Computed values

intermetallic ReAl$_{12}$ [Im$\bar{3}$, no. 204] / r²SCAN / ε$_2$ at 0.5 eV excluding the intraband (Drude) term 83 / ε$_2$ at 0.75 eV excluding the intraband (Drude) term 49 / ε$_2$ at 1 eV excluding the intraband (Drude) term 72 / ε$_2$ at 1.25 eV excluding the intraband (Drude) term 72 / ε$_2$ at 1.5 eV excluding the intraband (Drude) term 58 / ε$_2$ at 2 eV excluding the intraband (Drude) term 43
intermetallic Ta$_3$NbMo$_8$ [Immm, no. 71] / r²SCAN / N(E$_F$) 0.41 per eV per atom
ThHTeBr [R3m] / r2SCAN+rVV10 / m$_h$* (ab plane) 0.82 m_0 / hole eff. mass (c direction) 2.9 m_0
intermetallic Au$_5$Ga [P2$_1$/m, no. 11] / r²SCAN / ρλ along the worst axis 15.5 ×10⁻¹⁶ Ω m²
K3La3UTe8 [R-3m] / r2SCAN+rVV10 / absolute value of the spin moment μ$_S$ at the U site (SOC included) 2.02 Bohr magnetons / net spin moment μ$_S$ from a spin-orbit calculation 1.91 μB per formula unit
monoclinic CeCa3Na2Se6 [#12] / r2SCAN+rVV10 / effective hole mass along a direction 4° from the a axis 1.4 m_0 / hole mass along the b-axis 1.9 m_0 / m$_h$ at 4° to the (001) plane normal 4.0 m_0
MAB phase Mo2AlB2 [Cmmm] / r²SCAN / Mo 4d orbital occupancy per atom 5.4 / centroid of the occupied Mo 4d PDOS (E$_F$ = 0) -3.06 eV / Al 3p orbital occupancy per atom 1.9 / centroid of the occupied Al 3p PDOS (E$_F$ = 0) -4.06 eV / B 2p orbital occupancy per atom 2.4 / centroid of the occupied B 2p PDOS (E$_F$ = 0) -5.34 eV
intermetallic La$_3$ZnIn$_3$ [C2/m, no. 12] / r²SCAN / zz component of the Zn electric-field-gradient tensor in its principal axis system 2.86 ×10²¹ V/m² / zinc electric field gradient (EFG) asymmetry parameter 0.54 / Zn NQCC (absolute value) 8.44 MHz / highest Zn NQR frequency 2.41 MHz